Within LDA + Kubo-Greenwood on PBEsol geometries, randomly placed interstitial H atoms in cubic tantalum metal (space group Im-3m) (defect-to-lattice-site ratio 6.0:100, frozen ions, orientationally averaged) (remark: not checked against measurements) is found to have a ρ_res of 4.3 μΩ cm and a specific residual resistivity of the defects ρ_0/c of 0.72 μΩ cm per % of sites.

A recoiling Si atom in hexagonal silicon carbide (space group P63mc) (4H polytype, PKA on one of the inequivalent sites with 4 C nearest neighbors, 192-atom supercell at 0 K, recoil along [0.71 0.07 -0.78 1], 22° from the direction to a bonded neighbor, impact parameter 0.7 Å with the C atom 1.8 Å ahead, single trajectory at a PKA energy of 67.5 eV) was studied in PBEsol on r²SCAN geometries (remark: not checked against measurements; run without spin, though a magnetic state lies lower), where its excess energy of the relaxed damaged cell over the undamaged cell equals 23.06 eV.

The H interstitial paired with a Si-for-Ga substitution (H_{i}–Si_{Ga}) in gallium(III) nitride (charge 0, Cs symmetry, local vibrational mode: the 2nd highest of 11) was studied in DFT (r2SCAN), where its H→D isotope shift of the defect's harmonic vibrational frequency equals -401.9 1/cm and its harmonic frequency ratio r = ω(H)/ω(D) for deuterium substitution of the defect's hydrogen equals 1.377.

Within RPBE//r²SCAN+rVV10, the reaction O-H* + O-Sn(NMe2)3* → (O)2Sn(NMe2)2* + HNMe2 (later ligand exchange; following O-H* + Sn(NMe2)4 → O-Sn(NMe2)3* + HNMe2; the grafted Sn is bonded to one O and one OH of the surface) on hydroxylated wurtzite ZnO(0001), OH_br density = 5.6 nm⁻² (br = bridging) (1.08 nm² supercell) (remark: not checked against measurements; the polar slab has an unscreened field) is found to have a reaction energy with products at infinite separation of -0.95 eV, a reaction energy, final state = products on the surface before desorption of -0.78 eV and a desorption energy of the gaseous product of -0.17 eV.

Within ωB97M-V//ωB97X-D3(BJ), the gas-phase dissociative ionization e⁻ + PMe2(OSiMe3) → PMe(OSiMe3)⁺ + CH3 + 2 e⁻ (remark: not checked against measurements) is found to have an E_th (thermochemical, 0 K) of 9.80 eV.

Within r²SCAN+rVV10+SOC, the Mo_W-V_S defect pair in a free-standing 2H-WS2 monolayer (remark: such values missed their lab check) is found to have a (0/−1) defect level above the top of the valence band of 1.40 eV, a (0/−1) defect level below the bottom of the conduction band of 0.31 eV and an ε(0/-1) vs. vacuum of -4.32 eV.

B on Si's site in Si2N2O (space group Cmc21) (charge +1, spin 1, about C1 symmetry, nucleus: Si with 1 O at 1.60 Å and 3 N at 1.70 to 1.82 Å, 1.82 Å from the atom with the most spin) was studied in r²SCAN on HSE06 geometries (remark: the isotropic part lacks core polarization), where its isotropic ²⁹Si hyperfine parameter A_iso equals 13.4 MHz and its anisotropic ²⁹Si hyperfine constant b (A∥ = a + 2b) equals 0.21 MHz.

Within PW6B95-D3(BJ)//ωB97X-D3(BJ), the gas-phase ligand exchange SiHCl3 + Al(N(CH3)2)3 → SiCl3N(CH3)2 + AlH(N(CH3)2)2 (remark: not checked against measurements; part of the path wasn't followed, so the barrier may be higher; a far lower saddle may exist) is found to have an activation enthalpy ΔH‡ at 298 K relative to separated reactants (singlet pathway) of 6.6 kJ/mol.

Within HSE06 on r²SCAN geometries, an O atom (bonded to 3 Ga; 1.71 Å from the defect) at interstitial H (charge +1; as a hydroxyl; nearest metals Ga at 2.3 Å, Ga at 2.6 Å, In at 2.7 Å, Ga at 2.9 Å and Ga at 3.1 Å) in low-density a-InGaZnO4 model with ρ = 4.75 g·cm⁻³ (remark: such values missed their lab check; a learned potential made the glass; includes a lasting rearrangement of the glass) is found to have a C_Q(¹⁷O) of 4.66 MHz.

Within r²SCAN on HSE06 geometries, an O-site vacancy paired with a Hf-site vacancy (V_{O}–V_{Hf}) in monoclinic hafnium dioxide (space group P21/c) (charge -3, spin 1/2, on the O site with 3 Hf at a mean 2.08 Å, about C1 symmetry, nucleus: Hf with 6 O at 2.04 to 2.24 Å, 3.38 Å from the atom with the most spin) (remark: hardly checked against measurements for such a metal; the orbital term is left out, and may be large; the isotropic part lacks core polarization) is found to have an isotropic component of the ¹⁷⁷Hf hyperfine tensor of 152 MHz and a dipolar ¹⁷⁷Hf hyperfine coupling constant T (A∥ = a_iso + 2T) of 10.6 MHz.

An O atom (bonded to 3 In and 1 Ga at 1.87 to 2.32 Å) in amorphous InGaO_x (In/Ga = 3/1) (defect-free quenched configuration #4) was studied in r²SCAN with semicore states (remark: such values missed their lab check; a learned potential made the glass), where its C_Q(¹⁷O) equals 2.12 MHz.

An O atom (of a hydroxyl; neighbours Ga at 2.07 Å (which has 5 O), In at 2.23 Å (6 O), In at 2.25 Å (5 O); H at 0.978 Å; 0.98 Å from the defect) at interstitial H (charge +1; as a hydroxyl; nearest metals Ga at 2.5 Å, In at 2.7 Å, Zn at 2.7 Å, In at 2.9 Å and Ga at 2.9 Å) in amorphous In-Ga-Zn oxide (In:Ga:Zn = 1:2:1) (1 eV broadening, energy scale calibrated to ZnO's measured peak) was studied in r²SCAN with a full core hole (remark: such values missed their lab check; a learned potential made the glass), where its X-ray absorption onset E_onset at the O K edge (0.25 Mb criterion) equals 533.65 eV, its spectral centroid E_c of the oxygen K-edge absorption in the range 528 to 548 eV equals 539.68 eV, its photon energy of the 1st of 3 absorption maxima at the oxygen K edge equals 536.3 eV, its O K-edge absorption peak energy (2nd of 3 peaks) equals 538.4 eV and its O K-edge XANES peak position (peak 3 of 3) equals 545.7 eV.

The reaction [C5H7O2]* + Mo(cht)(CO)3 → [C5H7O2]Mo(cht)(CO)2* + CO (Mo(cht)(CO)3 = tricarbonyl(cycloheptatriene)molybdenum) at a full inhibitor layer of acetylacetone (enol) (bound by Hacac + NH2* → C5H7O2* + NH3; 3.4 per nm²) on amorphous Si3N4 with surface densities of 4.3 NH2 and 4.3 NH per nm² (at a gas pressure of 10 Pa, in a 1.16 nm² simulation cell) was studied in transition-state theory on optB88-vdW//r²SCAN+rVV10 (remark: not checked against measurements; an unconfirmed saddle; its edge-sharing tetrahedra may be unusually reactive; one patch of a glass that a learned potential made; the slab has a lower form; with estimated vibrations), where its common logarithm of the net per-site reaction rate in s⁻¹ at 150 °C, competition from other reactions ignored equals -8.3, its common logarithm of the net per-site reaction rate in s⁻¹ at 250 °C, competition from other reactions ignored equals -6.9 and its common logarithm of the net per-site reaction rate in s⁻¹ at 350 °C, competition from other reactions ignored equals -5.9.

Within HSE06 at r²SCAN's lattice, a Sr-for-Hf substitution paired with a C-for-O substitution (Sr_{Hf}–C_{O}) in monoclinic HZO (space group Pc) (polar orthorhombic phase, Hf and Zr in alternate (001) planes, charge +4, at a 3-fold site of O, C1 symmetry, local vibrational mode: the highest of 5, mainly a stretch of O-C) (remark: its lab check passed, but had no case like this; the structure changed as it relaxed) is found to have a harm. freq. of 1587 1/cm.

a free-standing (-111) film of 4 cation layers cut from monoclinic (P21/c) ZrO2 (bare) was studied in LDA on r²SCAN+rVV10 geometries (remark: not checked against measurements), where its E_surf (mean of both faces) equals 1.3 J/m2, its energy measured from that of the bulk P21/c monoclinic structure equals 447.9 meV per cation and its unsigned vacuum potential jump ΔV_vac between opposite faces equals 0.00 eV.

Within r²SCAN-D4//rev-vdW-DF2, solid Mo(C12H18)(CO)3 (C12H18 has SMILES Cc1c(C)c(C)c(C)c(C)c1C) (molecular crystal, space group Pbca, 8 formula units per primitive cell, hypothetical packing copied from the Cr analogue) (remark: the same calculation in rev-vdW-DF2 missed its lab check on differences between like compounds) is found to have a sublimation energy at 0 K without ZPE of 121.3 kJ/mol, an approximate solid-to-gas enthalpy change at 298 K (static energy change − 2RT) of 116.3 kJ/mol and a D4 dispersion contribution to the static sublimation energy of 65.4 kJ/mol.

Within RPBE + a Boltzmann size-effect model, cubic AlTiAu2 (space group Fm-3m) (Fuchs–Sondheimer p = 0, no grain-boundary scattering, averaged over orientations) (remark: not checked against measurements; its bulk resistivity comes from a calculation that missed its lab check; the lattice has imaginary phonons at 295 K in one or more functionals) is found to have an electrical resistivity as a 5 nm thin film at 295 K of 64.0 μΩ cm, an electrical resistivity as a 10 nm thin film at 295 K of 57.4 μΩ cm, an electrical resistivity as a 20 nm thin film at 295 K of 54.3 μΩ cm and an electrical resistivity as a 50 nm thin film at 295 K of 52.6 μΩ cm.

Within r²SCAN+rVV10, the reaction Cl* + H* → HCl(g) (recombinative desorption) at neighbouring atoms of two dimers in one row (Si-Cl and Si-H) on H-terminated Si(001)-(2×1) apart from the reaction site, with one P atom in the nearest equivalent top-layer site not bonded to the reaction site (P site unoccupied by H, 2.36 nm² periodic cell) is found to have a ZPE contribution to the activation energy of -0.09 eV and a zero-point correction to ΔE_rxn, to the separated products of -0.08 eV.

Within r²SCAN-D4//ωB97X-D3(BJ), the gas-phase dissociative electron attachment e⁻ + InI2 → InI + I⁻ (remark: not checked against measurements) is found to have an E_th (thermochemical, 0 K) of -1.82 eV.

Within r²SCAN+rVV10, the removal of one surface atom as PH3(g) on initially clean InP(110) after adsorption of 8.2 H atoms per nm² (1.47 nm² supercell) (remark: not checked against measurements; an upper bound) is found to have an E_rem, lowest value among the sites found, any ligands sourced from the surface of 1.62 eV.

Within transition-state theory on HSE06-D3(BJ)//r²SCAN+rVV10, acetylacetone (enol) adsorbed on OH-terminated amorphous SiO2 (4.1 OH nm⁻²) (surface cell area 1.45 nm²) (remark: not checked against measurements; one patch of a glass that a learned potential made; the slab has a lower form) is found to have an Arrhenius activation energy for molecular desorption (250 °C) of 1.09 eV, a log10 of the rate coefficient for molecular desorption in s⁻¹ at 150 °C of 5.1, a log10 of the rate coefficient for molecular desorption in s⁻¹ at 250 °C of 7.6, a log10 of the rate coefficient for molecular desorption in s⁻¹ at 350 °C of 9.3 and a log10 of the rate coefficient for molecular desorption in s⁻¹ at 450 °C of 10.5.

An In atom (bonded to 6 O; 2.67 Å from the defect) at interstitial H (charge +1; as a hydroxyl; nearest metals In at 2.6 Å, In at 2.7 Å, In at 2.9 Å, In at 3.0 Å and In at 3.2 Å) in amorphous InZnO_x (In/Zn = 5/1) was studied in DFT (r2SCAN) (remark: such values missed their lab check, which had only other elements; a learned potential made the glass; the sign means little, as η is near 1), where its ¹¹⁵In quadrupolar coupling constant C_Q equals -221 MHz and its electric-field-gradient (EFG) asymmetry η equals 0.92.

Within rev-vdW-DF2, O adatom on Ru(10-15) precovered with 14.8 O atoms per nm² (supercell area of 1.35 nm²) (remark: this method missed its lab check on clean surfaces; the layer rearranges into a higher form than its reference, and a lower one may exist; the search may have missed a lower arrangement of the layer) is found to have a reaction energy of formation from gaseous H2O and gaseous H2 of 1.82 eV and a change in adsorption energy relative to the clean surface (positive = weaker binding) of 2.60 eV.

Within r²SCAN+rVV10, layered hexagonal AlN doped with 25 cat% La, held flat (fully relaxed Al36La12N48 supercell, one special quasi-random structure) (remark: not checked against measurements) is found to have a lattice parameter a of 3.510 Å and a c-axis lattice constant of 4.686 Å.